Relaxed structures from a DFT study of interstitial Ag in HfZrO4 (P21)

They can include metastable forms and reference structures, such as a clean host or a free molecule. Learned potentials proposed many of the starting structures, and made any amorphous part.

A periodic cell (AgHf32O128Zr32, charge +3), relaxed in r2SCAN:
193
Lattice="10.1016 -10.1551 -0.0009 -10.1016 -10.1551 0.0009 -10.097 0 -10.5312" pbc="T T T"
Hf -13.982 -15.234 -10.353
Hf -19.071 -10.179 -10.351
Hf -13.951 -10.194 -10.378
Hf -8.913 -10.161 -10.357
Hf -3.853 -10.144 -10.357
Hf -13.769 -5.159 -10.386
Hf -8.919 -5.08 -10.355
Hf -9.202 -15.183 -10.347
Ag -6.422 -15.498 -10.03
O -7.815 -16.975 -9.942
O -7.885 -11.957 -9.816
O -2.832 -11.952 -9.826
O -12.955 -11.95 -9.821
O -12.907 -6.894 -9.798
O -7.902 -6.887 -9.829
O -2.841 -6.885 -9.826
O -7.894 -1.783 -9.825
O -5.256 -13.96 -9.477
O -15.3 -8.853 -9.384
O -10.388 -13.931 -9.282
O -10.288 -8.891 -9.331
O -5.236 -8.902 -9.331
O -0.183 -8.872 -9.318
O -10.299 -3.799 -9.326
O -5.246 -3.801 -9.324
O -10.263 -16.505 -9.118
O -5.216 -11.455 -9.149
O -15.331 -11.41 -9.129
O -10.271 -11.423 -9.135
O -0.17 -11.412 -9.135
O -5.232 -6.353 -9.119
O -10.281 -6.347 -9.123
O -5.127 -16.393 -8.878
O -7.881 -19.5 -8.69
O -13.015 -14.544 -8.584
O -2.882 -14.508 -8.63
O -12.983 -9.461 -8.61
O -7.936 -9.456 -8.61
O -2.877 -9.447 -8.618
O -7.946 -4.372 -8.6
O -8.007 -14.571 -8.543
Zr -3.809 -12.683 -8.054
Zr -8.907 -7.612 -8.064
Zr -3.87 -7.607 -8.063
Zr -8.908 -2.545 -8.06
Zr -8.937 -17.772 -8.015
Zr -13.978 -12.692 -8.049
Zr -8.908 -12.682 -8.04
Zr -13.918 -7.677 -8.009
Zr -11.321 -15.221 -7.685
Zr -16.335 -10.156 -7.741
Zr -11.264 -10.157 -7.734
Zr -6.228 -10.158 -7.742
Zr -1.176 -10.14 -7.738
Zr -11.259 -5.064 -7.72
Zr -6.233 -5.077 -7.732
Zr -6.302 -15.221 -7.389
O -12.252 -11.989 -7.184
O -7.185 -12.021 -7.176
O -2.154 -11.979 -7.189
O -12.275 -6.886 -7.166
O -7.206 -6.915 -7.188
O -2.157 -6.911 -7.177
O -7.213 -1.81 -7.188
O -7.243 -17.055 -7.132
O -14.987 -8.893 -6.677
O -9.92 -8.884 -6.666
O -4.86 -8.894 -6.692
O 0.205 -8.883 -6.681
O -9.916 -3.806 -6.66
O -4.871 -3.811 -6.672
O -9.919 -13.963 -6.636
O -4.852 -13.954 -6.638
O -14.954 -11.426 -6.47
O -9.888 -11.422 -6.476
O -4.829 -11.419 -6.483
O 0.189 -11.42 -6.47
O -4.856 -6.354 -6.458
O -9.91 -6.34 -6.463
O -9.916 -16.508 -6.446
O -4.908 -16.513 -6.332
O -2.202 -14.485 -5.969
O -12.316 -9.398 -5.982
O -7.245 -9.43 -5.988
O -2.176 -9.416 -5.982
O 2.839 -9.428 -5.987
O -7.26 -4.325 -5.968
O -2.198 -4.333 -5.951
O -7.288 -14.438 -5.839
Hf -6.224 -7.642 -5.453
Hf -6.242 -17.822 -5.366
Hf -11.266 -12.68 -5.439
Hf -1.165 -12.698 -5.423
Hf -6.185 -12.643 -5.398
Hf -11.272 -7.615 -5.428
Hf -1.174 -7.629 -5.426
Hf -6.223 -2.538 -5.443
Hf -3.85 -15.242 -5.052
Hf -13.961 -10.181 -5.092
Hf -3.846 -10.157 -5.121
Hf 1.178 -10.169 -5.095
Hf -8.928 -10.148 -5.106
Hf -8.925 -5.077 -5.103
Hf -3.869 -5.09 -5.111
Hf -8.989 -15.243 -5.045
O -2.832 -11.959 -4.561
O 2.196 -11.958 -4.561
O -7.879 -6.852 -4.568
O -2.836 -6.887 -4.559
O -2.849 -1.811 -4.563
O -2.83 -17.022 -4.54
O -7.855 -11.904 -4.534
O 2.199 -6.866 -4.548
O -5.249 -13.97 -4.05
O -0.189 -13.96 -4.053
O -10.297 -8.882 -4.069
O -5.228 -8.912 -4.111
O -0.181 -8.889 -4.07
O 4.873 -8.91 -4.063
O -5.245 -3.835 -4.106
O -0.222 -3.804 -4.046
O -0.173 -16.499 -3.862
O -10.271 -11.426 -3.881
O -5.19 -11.448 -3.892
O -0.179 -11.424 -3.863
O 4.866 -11.448 -3.865
O -5.202 -6.375 -3.865
O -0.191 -6.353 -3.853
O -5.225 -16.521 -3.8
O -7.939 -9.422 -3.377
O -2.863 -9.438 -3.368
O 2.181 -9.432 -3.364
O -2.884 -19.615 -3.347
O -7.984 -14.556 -3.304
O -2.889 -14.525 -3.324
O 2.167 -14.513 -3.33
O -2.906 -4.396 -3.33
Zr -3.865 -17.771 -2.776
Zr -8.918 -12.705 -2.795
Zr -3.859 -12.704 -2.778
Zr 1.174 -12.673 -2.81
Zr -8.931 -7.615 -2.821
Zr -3.827 -7.638 -2.814
Zr 1.199 -7.61 -2.79
Zr -3.862 -2.559 -2.805
Zr -6.259 -10.247 -2.582
Zr -6.216 -5.113 -2.593
Zr -1.201 -15.239 -2.474
Zr -11.282 -10.161 -2.488
Zr -1.167 -10.144 -2.474
Zr 3.883 -10.13 -2.489
Zr -1.164 -5.066 -2.481
Zr -6.241 -15.234 -2.448
O -7.186 -12.056 -1.95
O -7.197 -6.94 -1.971
O -2.158 -17.07 -1.917
O -2.163 -11.968 -1.913
O 2.886 -11.966 -1.931
O -2.177 -6.874 -1.884
O 2.898 -6.932 -1.908
O -2.15 -1.845 -1.929
O -4.896 -8.975 -1.504
O -4.979 -3.825 -1.463
O -4.861 -13.979 -1.392
O 0.149 -13.95 -1.383
O -9.91 -8.889 -1.402
O 0.19 -8.885 -1.4
O 5.242 -8.887 -1.398
O 0.188 -3.804 -1.391
O -4.857 -16.508 -1.172
O 0.165 -16.502 -1.187
O -4.856 -11.451 -1.209
O -9.895 -11.424 -1.212
O 0.201 -11.419 -1.208
O 5.284 -11.402 -1.226
O 0.199 -6.343 -1.204
O -4.847 -6.422 -1.141
O -7.285 -9.544 -0.792
O -2.196 -14.493 -0.686
O 2.65 -14.417 -0.745
O 2.871 -9.451 -0.701
O -2.212 -9.398 -0.717
O 7.915 -9.429 -0.708
O 2.857 -4.351 -0.677
O -2.169 -4.3 -0.725
Hf -6.245 -7.918 -0.352
Hf -1.207 -17.804 -0.177
Hf -6.224 -12.707 -0.165
Hf -1.2 -12.655 -0.177
Hf 3.897 -12.545 -0.229
Hf -1.127 -7.631 -0.173
Hf 3.879 -7.624 -0.159
Hf -1.148 -2.515 -0.174

A periodic cell (AgHf32O128Zr32, charge -1), relaxed in r2SCAN with forces of up to 0.11 eV/Å left:
193
Lattice="10.1016 -10.1551 -0.0009 -10.1016 -10.1551 0.0009 -10.097 0 -10.5312" pbc="T T T"
Hf -8.773 -15.328 -10.488
Hf -13.987 -15.215 -10.357
Hf -8.916 -10.132 -10.352
Hf -3.859 -10.116 -10.351
Hf -14.005 -5.072 -10.363
Hf -8.929 -5.074 -10.356
Hf -13.932 -10.134 -10.305
Hf -19.037 -10.206 -10.231
O -7.906 -17.216 -9.808
O -12.915 -11.956 -9.814
O -7.86 -11.868 -9.8
O -2.836 -11.933 -9.834
O -12.952 -6.866 -9.846
O -7.905 -6.88 -9.816
O -2.861 -6.865 -9.814
O -7.944 -1.909 -9.818
O -10.251 -13.982 -9.384
O -5.231 -13.901 -9.339
O -10.285 -8.874 -9.319
O -5.241 -8.856 -9.326
O -0.23 -8.899 -9.275
O -15.376 -8.837 -9.32
O -10.304 -3.813 -9.33
O -5.255 -3.795 -9.329
O -10.249 -16.519 -9.119
O -5.21 -16.438 -9.127
O -15.321 -11.404 -9.136
O -10.268 -11.429 -9.137
O -5.198 -11.364 -9.113
O -0.182 -11.443 -9.091
O -10.29 -6.345 -9.124
O -5.236 -6.331 -9.11
O -7.922 -14.593 -8.665
O -12.986 -14.521 -8.612
O -2.893 -14.516 -8.621
O -12.997 -9.418 -8.589
O -7.939 -9.418 -8.569
O -2.89 -9.433 -8.596
O -7.966 -4.421 -8.576
O -8.002 -19.682 -8.509
Zr -13.977 -12.689 -8.074
Zr -8.907 -12.733 -8.121
Zr -3.86 -12.672 -8.067
Zr -14.002 -7.571 -8.084
Zr -8.917 -7.587 -8.051
Zr -8.917 -17.771 -8.031
Zr -3.878 -7.598 -8.043
Zr -8.905 -2.559 -8.034
Zr -11.26 -15.24 -7.778
Zr -6.216 -15.219 -7.751
Zr -11.289 -10.154 -7.753
Zr -16.315 -10.126 -7.738
Zr -6.242 -10.14 -7.72
Zr -1.176 -10.138 -7.714
Zr -11.303 -5.081 -7.733
Zr -6.238 -5.07 -7.715
O -7.196 -17.069 -7.193
O -12.285 -11.976 -7.194
O -7.197 -11.995 -7.218
O -2.161 -11.971 -7.177
O -12.264 -6.906 -7.189
O -2.152 -6.915 -7.186
O -7.192 -1.84 -7.202
O -7.205 -6.925 -7.135
O -9.921 -13.981 -6.704
O -4.859 -13.954 -6.674
O -14.954 -8.868 -6.666
O -9.933 -8.892 -6.687
O -4.896 -8.882 -6.67
O -9.933 -3.816 -6.662
O -4.87 -3.802 -6.665
O 0.181 -8.881 -6.63
O -9.906 -16.502 -6.46
O -4.854 -16.493 -6.467
O -9.932 -11.465 -6.538
O -14.966 -11.405 -6.476
O -4.851 -11.418 -6.475
O 0.203 -11.419 -6.452
O -9.897 -6.347 -6.449
O -4.856 -6.345 -6.441
O -7.237 -14.517 -5.986
O -2.206 -14.487 -5.968
O -12.284 -9.426 -5.959
O -2.191 -9.393 -5.963
O 2.869 -9.406 -5.955
O -2.205 -4.358 -5.983
O -7.261 -4.315 -5.973
O -7.271 -9.428 -5.845
Hf -11.306 -12.718 -5.463
Hf -6.226 -12.711 -5.454
Hf -6.226 -17.761 -5.437
Hf -1.155 -12.688 -5.432
Hf -11.261 -7.618 -5.422
Hf -6.221 -7.606 -5.377
Hf -1.169 -7.594 -5.42
Hf -6.231 -2.513 -5.435
Hf -9.004 -10.233 -5.199
Hf -8.92 -15.234 -5.113
Hf -3.882 -15.234 -5.106
Hf -3.832 -10.175 -5.124
Hf -13.979 -10.144 -5.113
Hf 1.179 -10.131 -5.088
Hf -3.885 -5.052 -5.092
Hf -8.941 -5.037 -5.086
O -7.99 -12.112 -4.703
O -2.845 -17.032 -4.571
O -2.826 -11.966 -4.566
O 2.209 -11.911 -4.576
O -2.854 -6.856 -4.551
O 2.19 -6.885 -4.581
O -2.896 -1.822 -4.604
O -7.888 -6.82 -4.494
O -5.247 -13.962 -4.073
O -0.198 -13.932 -4.067
O -10.268 -8.859 -4.069
O -5.125 -8.889 -4.109
O -0.201 -8.868 -4.052
O 4.868 -8.861 -4.073
O -5.233 -3.757 -4.067
O -0.199 -3.83 -4.089
O -5.238 -16.486 -3.86
O -0.178 -16.447 -3.852
O -10.417 -11.471 -3.947
O -5.193 -11.436 -3.895
O -0.163 -11.402 -3.854
O 4.865 -11.383 -3.87
O -5.261 -6.294 -3.851
O -0.19 -6.343 -3.861
O -7.953 -14.578 -3.352
O 2.199 -14.408 -3.404
O -2.893 -19.615 -3.345
O -2.909 -14.546 -3.349
O -2.88 -9.472 -3.32
O 2.162 -9.414 -3.344
O -2.891 -4.356 -3.345
Zr -8.917 -12.723 -2.869
Zr -3.875 -17.744 -2.801
Zr -3.825 -12.724 -2.799
Zr 1.207 -12.653 -2.783
Zr -3.884 -7.564 -2.809
Zr 1.183 -7.59 -2.797
Zr -3.858 -2.489 -2.819
Zr -8.835 -7.417 -2.705
Ag -8.373 -10.057 -2.602
Zr -6.233 -15.204 -2.453
Zr -1.199 -15.217 -2.453
Zr -11.296 -10.137 -2.476
Zr -1.172 -10.144 -2.451
Zr 3.878 -10.097 -2.476
Zr -1.189 -5.065 -2.466
Zr -5.898 -10.154 -2.425
Zr -6.232 -4.935 -2.421
O -6.82 -8.186 -2.334
O -7.101 -12.173 -1.986
O -2.198 -17.073 -1.912
O -2.115 -12.019 -1.943
O 2.916 -11.888 -1.935
O -2.171 -6.912 -1.916
O 2.897 -6.906 -1.923
O -2.148 -1.826 -1.936
O 2.459 -16.347 -1.535
O -4.855 -13.961 -1.39
O 0.198 -13.977 -1.447
O 0.207 -8.868 -1.399
O 5.244 -8.846 -1.393
O -4.837 -3.753 -1.39
O 0.181 -3.802 -1.418
O -4.638 -8.883 -1.286
O -9.869 -8.831 -1.326
O -4.864 -16.479 -1.192
O 0.039 -16.478 -1.16
O -9.924 -11.416 -1.167
O -4.753 -11.437 -1.196
O 0.225 -11.419 -1.184
O 5.288 -11.36 -1.218
O -4.947 -6.323 -1.237
O 0.187 -6.336 -1.192
O -2.221 -14.475 -0.704
O 2.847 -14.192 -0.684
O 2.864 -9.39 -0.681
O 7.918 -9.417 -0.708
O 2.867 -4.381 -0.667
O -2.207 -4.341 -0.7
O -2.115 -9.465 -0.647
O -7.123 -9.763 -0.509
Hf -6.32 -7.729 -0.364
Hf -6.24 -12.68 -0.189
Hf -1.144 -12.71 -0.17
Hf 3.913 -12.57 -0.156
Hf -1.172 -7.618 -0.163
Hf 3.876 -7.593 -0.162
Hf -1.181 -2.552 -0.171
Hf -1.196 -17.771 -0.131

A periodic cell (AgHf32O128Zr32, charge -3), relaxed in r2SCAN:
193
Lattice="10.1016 -10.1551 -0.0009 -10.1016 -10.1551 0.0009 -10.097 0 -10.5312" pbc="T T T"
Hf -13.973 -15.172 -10.355
Hf -19.063 -10.134 -10.407
Hf -13.981 -10.125 -10.362
Hf -8.935 -10.124 -10.373
Hf -8.95 -5.048 -10.35
Hf -8.902 -15.169 -10.347
Hf -4.188 -10.228 -10.342
Hf -13.971 -5.074 -10.345
O -3.022 -12.211 -9.884
O -7.941 -11.968 -9.85
O -7.882 -17 -9.831
O -12.962 -11.923 -9.843
O -12.967 -6.91 -9.83
O -7.922 -6.88 -9.816
O -7.893 -1.797 -9.85
O -2.78 -6.706 -9.743
O -5.28 -13.985 -9.313
O -10.299 -13.922 -9.335
O -15.355 -8.87 -9.332
O -10.307 -8.856 -9.348
O -5.346 -8.856 -9.277
O -0.233 -8.802 -9.311
O -10.316 -3.779 -9.3
O -5.246 -3.778 -9.32
O -10.292 -11.398 -9.169
O -5.24 -16.501 -9.118
O -10.198 -16.427 -9.103
O -15.339 -11.393 -9.133
O -5.325 -11.447 -9.084
O -0.125 -11.4 -9.111
O -10.299 -6.329 -9.114
O -5.219 -6.336 -9.126
O -7.944 -19.582 -8.622
O -13 -14.469 -8.587
O -7.919 -14.485 -8.612
O -7.987 -9.477 -8.583
O -2.975 -9.531 -8.583
O -13.011 -9.447 -8.61
O -7.941 -4.361 -8.608
O -2.944 -14.629 -8.54
Zr -8.883 -17.762 -8.052
Zr -8.934 -12.655 -8.075
Zr -3.854 -12.717 -8.07
Zr -13.974 -12.643 -8.056
Zr -3.857 -7.611 -8.083
Zr -8.92 -2.526 -8.071
Zr -13.972 -7.596 -8.048
Zr -8.958 -7.602 -8.03
Zr -11.29 -10.148 -7.762
Zr -11.305 -15.218 -7.747
Zr -6.229 -15.223 -7.718
Zr -16.319 -10.117 -7.724
Zr -6.261 -10.121 -7.694
Zr -1.187 -10.128 -7.716
Zr -11.286 -5.09 -7.689
Zr -6.235 -5.067 -7.739
O -12.196 -12.06 -7.265
O -7.192 -17.064 -7.165
O -7.228 -11.964 -7.172
O -2.143 -11.977 -7.225
O -2.131 -6.95 -7.213
O -7.21 -6.913 -7.194
O -7.199 -1.812 -7.202
O -12.269 -6.977 -7.13
O -9.911 -13.976 -6.689
O -4.903 -13.936 -6.661
O -9.955 -8.899 -6.694
O -4.853 -8.862 -6.656
O 0.205 -8.875 -6.656
O -14.987 -8.836 -6.668
O -9.92 -3.801 -6.663
O -4.871 -3.791 -6.673
O -9.897 -16.502 -6.461
O -14.932 -11.379 -6.476
O -9.872 -11.429 -6.536
O -4.861 -11.395 -6.464
O 0.185 -11.401 -6.477
O -4.843 -6.336 -6.488
O -4.857 -16.459 -6.437
O -9.925 -6.354 -6.439
O -7.258 -14.486 -5.956
O -2.232 -14.41 -5.987
O -12.308 -9.588 -6.007
O -7.239 -9.38 -5.964
O -2.178 -9.419 -5.958
O 2.863 -9.409 -5.95
O -7.257 -4.364 -5.974
O -2.157 -4.437 -5.97
Hf -11.243 -12.736 -5.497
Hf -1.181 -12.668 -5.452
Hf -6.235 -2.532 -5.462
Hf -6.17 -17.773 -5.399
Hf -6.222 -12.675 -5.441
Hf -6.209 -7.587 -5.43
Hf -1.161 -7.601 -5.431
Hf -11.413 -7.741 -5.287
Hf -8.917 -15.251 -5.084
Hf -3.892 -15.149 -5.075
Hf -8.906 -10.171 -5.136
Hf -3.883 -10.124 -5.102
Hf 1.178 -10.147 -5.102
Hf -8.938 -5.11 -5.099
Hf -3.871 -5.077 -5.101
Hf -13.918 -10.264 -4.937
O -2.923 -2.058 -4.744
O -7.885 -11.963 -4.566
O 2.132 -11.983 -4.624
O -2.855 -11.916 -4.588
O -7.87 -6.854 -4.559
O -2.876 -6.935 -4.607
O 2.207 -6.899 -4.566
O -2.821 -16.753 -4.544
O -0.198 -13.954 -4.097
O -10.107 -8.886 -4.134
O -5.245 -8.861 -4.064
O -0.187 -8.868 -4.065
O -5.25 -3.82 -4.071
O -0.175 -3.822 -4.075
O -5.274 -13.92 -4.036
O -10.293 -11.461 -4.018
O 4.681 -11.488 -3.962
O 4.941 -8.891 -4.027
O -5.223 -11.387 -3.883
O -0.208 -11.399 -3.875
O -5.226 -6.344 -3.881
O -0.191 -6.338 -3.851
O -5.224 -16.491 -3.825
O -0.187 -16.514 -3.821
O -2.407 -18.935 -3.728
O -7.94 -14.571 -3.327
O 2.154 -14.52 -3.342
O -2.878 -14.386 -3.344
O -7.899 -9.489 -3.345
O 2.17 -9.458 -3.343
O -2.902 -9.447 -3.339
O -2.945 -4.519 -3.342
O 6.71 -10.677 -2.908
Zr -3.762 -17.756 -2.753
Zr -8.916 -12.683 -2.812
Zr 1.177 -12.662 -2.833
Zr -3.874 -12.628 -2.793
Zr -8.929 -7.653 -2.789
Zr -3.853 -7.591 -2.798
Zr 1.178 -7.589 -2.797
Zr -3.853 -2.558 -2.83
Zr -11.473 -10.358 -2.653
Zr -1.166 -15.127 -2.51
Zr 3.891 -10.176 -2.494
Zr -6.227 -10.147 -2.464
Zr -1.18 -10.116 -2.469
Zr -6.229 -5.082 -2.496
Zr -6.218 -15.214 -2.445
Zr -1.188 -4.995 -2.433
O -1.891 -2.364 -2.134
O -7.126 -12.053 -1.969
O 2.836 -12.007 -1.929
O -2.157 -11.944 -1.928
O -7.173 -6.944 -1.946
O -2.136 -6.93 -1.947
O 2.884 -6.9 -1.915
O -2.165 -16.833 -1.845
O -4.842 -13.941 -1.397
O 0.182 -13.884 -1.406
O -4.858 -8.873 -1.401
O 0.183 -8.855 -1.408
O 5.169 -8.89 -1.382
O -9.936 -8.805 -1.355
O -4.867 -3.823 -1.401
O 0.295 -16.375 -1.25
O -9.714 -11.443 -1.334
O 0.258 -3.819 -1.349
O 5.087 -11.488 -1.161
O -4.84 -11.402 -1.191
O 0.185 -11.368 -1.22
O -4.846 -6.341 -1.196
O 0.198 -6.332 -1.197
O -4.857 -16.479 -1.147
O 2.859 -14.526 -0.72
O -2.184 -14.426 -0.684
O -7.248 -9.423 -0.699
O -2.195 -9.402 -0.699
O 2.836 -9.415 -0.696
O 2.88 -4.363 -0.666
O -2.155 -4.467 -0.631
Hf -1.119 -17.438 -0.176
Hf 3.814 -12.762 -0.155
Hf -6.233 -12.682 -0.174
Hf -1.175 -12.64 -0.175
Ag 8.286 -9.773 -0.234
Hf -6.225 -7.607 -0.18
Hf -1.183 -7.584 -0.18
Hf 3.841 -7.582 -0.176
Hf -1.187 -2.483 -0.219

A periodic cell (AgHf32O128Zr32, charge -2, atomic moments summing to 0.7 μB), relaxed in r2SCAN:
193
Lattice="10.1016 -10.1551 -0.0009 -10.1016 -10.1551 0.0009 -10.097 0 -10.5312" pbc="T T T"
Hf -13.967 -15.196 -10.36
Hf -19.027 -10.136 -10.398
Hf -13.979 -10.129 -10.359
Hf -8.928 -10.126 -10.375
Hf -8.904 -15.17 -10.349
Hf -4.222 -10.214 -10.326
Hf -13.973 -5.074 -10.348
Hf -8.942 -5.059 -10.348
O -2.987 -12.16 -9.884
O -7.938 -11.968 -9.85
O -7.889 -17.005 -9.832
O -12.963 -11.931 -9.844
O -12.963 -6.904 -9.826
O -7.916 -6.878 -9.815
O -2.804 -6.79 -9.779
O -7.902 -1.789 -9.848
O -5.269 -13.975 -9.32
O -10.298 -13.925 -9.332
O -15.356 -8.871 -9.328
O -10.303 -8.859 -9.347
O -5.354 -8.848 -9.266
O -0.215 -8.811 -9.315
O -10.308 -3.786 -9.306
O -5.239 -3.786 -9.328
O -10.289 -11.399 -9.168
O -5.239 -16.496 -9.126
O -10.222 -16.435 -9.124
O -15.342 -11.401 -9.133
O -5.324 -11.444 -9.085
O -0.163 -11.387 -9.129
O -10.294 -6.332 -9.11
O -5.219 -6.334 -9.133
O -7.944 -19.587 -8.614
O -2.932 -14.605 -8.551
O -13.001 -14.506 -8.594
O -7.921 -14.488 -8.614
O -7.988 -9.478 -8.583
O -2.967 -9.522 -8.6
O -13.011 -9.449 -8.604
O -7.94 -4.351 -8.61
Zr -8.886 -17.758 -8.054
Zr -13.975 -12.658 -8.061
Zr -8.935 -12.655 -8.075
Zr -3.847 -12.705 -8.073
Zr -3.858 -7.602 -8.073
Zr -8.93 -2.519 -8.075
Zr -13.973 -7.596 -8.049
Zr -8.959 -7.607 -8.024
Zr -11.29 -10.151 -7.761
Zr -11.298 -15.216 -7.741
Zr -6.227 -15.217 -7.726
Zr -16.313 -10.122 -7.721
Zr -6.267 -10.118 -7.684
Zr -1.184 -10.121 -7.687
Zr -11.288 -5.096 -7.686
Zr -6.239 -5.067 -7.741
O -12.197 -12.065 -7.27
O -7.191 -17.065 -7.173
O -7.233 -11.959 -7.168
O -2.15 -11.961 -7.211
O -2.125 -6.953 -7.215
O -7.21 -6.914 -7.193
O -7.208 -1.814 -7.203
O -12.272 -6.976 -7.127
O -9.908 -13.973 -6.686
O -4.901 -13.927 -6.67
O -9.958 -8.898 -6.687
O -4.853 -8.863 -6.651
O 0.206 -8.873 -6.652
O -14.98 -8.841 -6.66
O -9.922 -3.799 -6.666
O -4.876 -3.794 -6.677
O -9.892 -16.499 -6.467
O -14.937 -11.385 -6.48
O -9.881 -11.432 -6.527
O -4.865 -11.395 -6.463
O 0.184 -11.398 -6.48
O -4.842 -6.334 -6.488
O -4.858 -16.454 -6.448
O -9.932 -6.355 -6.431
O -7.254 -14.486 -5.959
O -2.233 -14.407 -5.99
O -12.305 -9.59 -5.984
O -7.243 -9.379 -5.959
O -2.182 -9.414 -5.956
O 2.866 -9.407 -5.951
O -7.259 -4.369 -5.973
O -2.158 -4.435 -5.974
Hf -11.253 -12.74 -5.496
Hf -6.242 -2.536 -5.462
Hf -6.181 -17.767 -5.416
Hf -6.228 -12.672 -5.44
Hf -1.179 -12.671 -5.445
Hf -6.208 -7.583 -5.429
Hf -1.157 -7.597 -5.427
Hf -11.412 -7.735 -5.284
Hf -8.915 -15.244 -5.086
Hf -3.901 -15.13 -5.093
Hf -8.907 -10.176 -5.138
Hf 1.186 -10.151 -5.094
Hf -3.886 -10.129 -5.097
Hf -8.939 -5.109 -5.096
Hf -3.871 -5.072 -5.099
Hf -13.936 -10.26 -4.953
O -2.935 -2.062 -4.754
O -2.838 -16.747 -4.556
O -7.894 -11.964 -4.561
O 2.126 -11.991 -4.625
O -2.857 -11.924 -4.583
O -7.877 -6.859 -4.559
O -2.871 -6.927 -4.605
O 2.206 -6.894 -4.568
O -0.206 -13.963 -4.091
O -10.119 -8.904 -4.127
O -5.247 -8.861 -4.061
O -0.182 -8.872 -4.062
O -5.25 -3.817 -4.073
O -0.181 -3.822 -4.074
O -5.278 -13.913 -4.039
O -10.304 -11.461 -3.997
O 4.673 -11.477 -3.965
O 4.94 -8.871 -4.021
O -5.227 -11.387 -3.877
O -0.207 -11.405 -3.873
O -5.226 -6.342 -3.884
O -0.188 -6.34 -3.857
O -5.238 -16.47 -3.847
O -0.194 -16.528 -3.818
O -2.404 -18.9 -3.69
O -7.947 -14.556 -3.328
O 2.153 -14.523 -3.342
O -2.891 -14.405 -3.338
O -7.906 -9.488 -3.34
O 2.18 -9.459 -3.341
O -2.901 -9.448 -3.338
O -2.937 -4.507 -3.342
O 6.718 -10.665 -2.937
Zr -3.808 -17.688 -2.804
Zr -8.925 -12.677 -2.803
Zr 1.177 -12.669 -2.827
Zr -3.873 -12.632 -2.789
Zr -8.921 -7.651 -2.794
Zr -3.851 -7.592 -2.8
Zr 1.182 -7.593 -2.797
Zr -3.849 -2.546 -2.834
Zr -11.465 -10.311 -2.687
Zr -1.178 -15.148 -2.505
Zr 3.907 -10.164 -2.49
Zr -6.222 -10.142 -2.466
Zr -1.178 -10.121 -2.466
Zr -6.225 -5.077 -2.498
Zr -6.232 -15.195 -2.445
Zr -1.187 -5.012 -2.445
O -1.907 -2.326 -2.116
O -7.149 -12.039 -1.955
O 2.842 -11.999 -1.934
O -2.158 -11.949 -1.924
O -7.176 -6.938 -1.943
O -2.134 -6.931 -1.946
O 2.889 -6.899 -1.919
O -2.177 -16.876 -1.835
O -4.849 -13.935 -1.395
O 0.178 -13.897 -1.408
O -4.857 -8.87 -1.398
O 0.192 -8.862 -1.405
O 5.228 -8.873 -1.363
O -9.958 -8.804 -1.369
O -4.864 -3.816 -1.404
O 0.255 -3.823 -1.356
O -9.763 -11.428 -1.307
O -4.863 -16.469 -1.175
O 0.282 -16.385 -1.242
O 5.095 -11.477 -1.159
O -4.848 -11.4 -1.19
O 0.187 -11.376 -1.215
O -4.843 -6.338 -1.201
O 0.202 -6.337 -1.197
O 2.858 -14.522 -0.723
O -2.182 -14.447 -0.681
O -7.247 -9.412 -0.699
O -2.194 -9.403 -0.696
O 2.861 -9.414 -0.693
O 2.876 -4.359 -0.668
O -2.15 -4.463 -0.634
Hf -1.091 -17.493 -0.177
Hf 3.812 -12.76 -0.165
Hf -6.228 -12.681 -0.169
Hf -1.174 -12.649 -0.176
Ag 8.303 -9.869 -0.184
Hf -6.219 -7.599 -0.179
Hf -1.18 -7.588 -0.177
Hf 3.846 -7.572 -0.178
Hf -1.176 -2.536 -0.222
